crystal	case	method	ground-state Bader charge of As [e]	Bader charge difference Δq of As (defective minus pristine crystal) [e]
zinc-blende GaAs	complex formed by antisite arsenic on the gallium sublattice and a hydrogen interstitial defect, charge -1, atom: As with 3 Ga at 2.41 Å and 1 As at 2.96 Å, 3.0 Å from the defect	DFT-r2SCAN	-0.61	0.06